crystal	space group	method	result
Ru(NH3)2(NO)Cl3	#14	r2SCAN+rVV10	EFG V_zz (Ru) 8.51 ×10²¹ V/m²; asymmetry parameter of the electric field gradient at Ru 0.28; Ru quadrupolar coupling constant C_Q (absolute value) 94.7 MHz; highest-frequency Ru NQR line 28.0 MHz; EFG V_zz (O) 8.09 ×10²¹ V/m²; asymmetry parameter of the electric field gradient at O 0.04
Zn4Si2O7(OH)2	#8	HSE06	calculated direct band gap 5.27 eV; calculated band gap including spin-orbit coupling 5.13 eV